DFT results

fluorinated monoclinic HfO2(-111) surface with 18.3 F atoms per nm², one impact of a neutral 25 eV Kr atom, perpendicular incidence, target point 0.1 Å from the highest Hf, line 0.54 Å from F lying 1.8 Å above the top and 0.10 Å from Hf lying at the top, substrate at 0 K by PBEsol on r2SCAN geometries (remark: not checked against measurements; one trajectory, not a mean) -> lasting energy change (of the relaxed slab and whatever left it, at rest, over the untouched slab and the free projectile) 1.21 eV
(2×1)-reconstructed silicon (100) surface with one fluorine atom bonded to each dimer atom, one impact of a neutral 25 eV Xe atom, perpendicular incidence, target point 0.1 Å from the highest Si, line 0.59 Å from F lying 1.5 Å above the top and 0.10 Å from Si lying at the top, substrate at 0 K by PBEsol on r2SCAN geometries (remark: not checked against measurements; one trajectory, not a mean) -> lasting energy change (of the relaxed slab and whatever left it, at rest, over the untouched slab and the free projectile) 5.84 eV